According to MS2, CHfNTi (#123) ((001) plane strained biaxially by +2%) has a volume of 11.2 Å³/atom.
According to rev-vdW-DF2, ReNbTe4 (P3m1) (at 1.5 GPa) has a lattice parameter a of 3.610 Å, a unit cell dimension c of 13.27 Å, a theoretical density of 8.754 g/cm3, a ⟨dNN⟩ of 2.751 Å, a shortest Nb–neighbor distance in the first coordination shell of 2.790 Å and a largest Nb–ligand distance in the first coordination shell of 2.792 Å.
At the LDA level, Cu4Ni (#12) ((100) plane strained biaxially by -0.5%) shows a volume of 10.7 Å³/atom.
At the PBEsol level, InN4Sc2Y (#10) (-1% [001] uniaxial strain) shows an electron band mass of 0.28 m₀.